DFT results

Si dangling bond (backed by three O) with added SH near the interface of SiO2 on Si0.5Ge0.5(001) strained to Si, 3.2 Å from interface 2 on the amorphous SiO2 side / DFT-r2SCAN (remark: one site in one model; its depth differs with its charge; this method missed its lab check) / relaxed S-H bond length, charge 0 1.346 angstrom / harmonic ν(S-H) at charge state 0 2663 cm^-1 / anharmonic S–H stretch-mode frequency at charge state 0 2572 cm^-1 / harmonic S-D stretching-mode wavenumber in the 0 charge state 1912 cm^-1 / anharmonic S-D stretch wavenumber at charge state 0 1865 cm^-1